Computed values

| crystal | theory | remark | activation barrier from the adsorbed reactant [eV] |
|---|---|---|---|
| bond scission of adsorbed CCHO that gives CCO* and H* on ruthenium (10-15) | r2SCAN+rVV10//rev-vdW-DF2 | the same calculation in rev-vdW-DF2 missed its lab check | 0.84 |